DFT results

P1 Si2 Sr5 (I4/mcm) by HSE06 => theoretical electronic band gap 0.00 eV
Bi5 Te1 Y6 (C2/m), (10-1) surface by r²SCAN+rVV10 => work function 3.61 eV